Calculated properties

Compound	Symmetry	Case	Theory	Remark	Principal ¹¹⁹Sn hyperfine coupling constant of smallest magnitude [MHz]	¹¹⁹Sn hyperfine A-tensor eigenvalue with the second-largest absolute value [MHz]	A(¹¹⁹Sn) principal value (largest in magnitude) [MHz]
rutile tin(IV) oxide	-	Zn(Sn)–Ga(Sn) pair, charge -2, spin 1/2, about Cs symmetry, nucleus: Sn with 6 O at 1.99 to 2.14 Å, 2.14 Å from the atom with the most spin	HSE06	the isotropic part lacks core polarization	157	161	183
cubic diamond (carbon)	-	Sn(C)–Mg(C) pair, charge -1, spin 1/2, about C1 symmetry, nucleus: Sn with 6 C at 1.99 to 2.31 Å and 1 Mg at 2.30 Å, part of the defect, 3.47 Å from the atom with the most spin	HSE06	the isotropic part lacks core polarization	-60.6	-61.2	-83.6
gallium monoarsenide (GaAs)	-	Sn(As) center, charge 0, spin 1/2, about C1 symmetry, nucleus: Sn with 4 Ga at 2.54 to 2.65 Å, part of the defect and with the most spin	HSE06	probably depends on the cell's size; sensitive to the k-mesh; rough, as it's sensitive to the k-mesh; the isotropic part lacks core polarization	-294	422	427
diamond cubic Si	Fd-3m	Sn on Si's site next to interstitial Cr, charge +1, spin 5/2, about C2v symmetry, nucleus: Sn with 4 Si at 2.52 to 2.61 Å and 1 Cr at 2.84 Å, part of the defect, 2.84 Å from the atom with the most spin	HSE06	the isotropic part lacks core polarization	-2.45	32.4	46.7